CaAgZnSi2 in I-4m2; DFT-r2SCAN; energy of formation: -0.3 eV per atom
tetragonal intermetallic Hf2Ta2Pd in I4/mmm, tetragonal; DFT-r2SCAN; elastic constant (C11): 236 GPa; elastic constant (C12): 124 GPa; elastic constant (C13): 130 GPa; elastic constant (C33): 225 GPa; elastic constant (C44): 70.9 GPa; elastic constant (C66): 74.1 GPa
tetragonal intermetallic SrScMg2 in P4/mmm, tetragonal; DFT-r2SCAN; mean Bader basin volume (Sr): 24.5 Å³; mean Bader basin volume (Sc): 21.6 Å³; mean Bader basin volume (Mg): 35.6 Å³
ScSe2 in C2/m; DFT-r2SCAN; mean electron mass: 0.82 electron masses
monoclinic NiAsF in P2/m, monoclinic; DFT-r2SCAN; volume: 14 Å³ per atom
monoclinic potassium fluoroselenite (KSeO2F) in P21/m, monoclinic; r²SCAN shifted to the HSE06 gap; refractive index at 589 nm (at 55° from c): 1.56; refractive index at 589 nm (at 35° from a): 1.67; refractive index at 589 nm (along b): 1.74
Co3Pt in Pmmm; DFT-r2SCAN; interband ε2 (3 eV): 16; interband ε2 (5 eV): 5.9
triclinic Tl2HgGe2Cl6 in P-1, triclinic; r²SCAN+rVV10; field gradient Vzz (Tl): -7.30 ×10²¹ V/m²; field gradient's asymmetry (Tl): 0.85; field gradient Vzz (Ge): -8.78 ×10²¹ V/m²; field gradient's asymmetry (Ge): 0.20; quadrupole coupling size (Ge): 41.6 MHz; highest NQR line (Ge): 6.92 MHz
RaZnO2 in P3121; DFT-r2SCAN; energy of formation: -2.2 eV per atom
triclinic FeCr2Ti3(PO4)6 in P1, triclinic; r²SCAN+U; site moments (Fe): 3.46 μB
monoclinic yttrium silver chloride YAgCl4 in P2/m, monoclinic; r²SCAN+rVV10; mean Bader charge (Ag): 0.61 e; mean Bader charge (Y): 2.18 e; mean Bader charge (Cl): -0.70 e
BiAs3S6 in P21/m; r²SCAN+rVV10; electron density of states mass: 0.93 m_e; effective density of conduction states at 300 K: 2.3e+19 per cm³; distance to the next conduction band: 0.13 eV; hole mass: 0.98 m_e; hole density of states mass: 2.1 m_e; effective density of valence states at 300 K: 7.6e+19 per cm³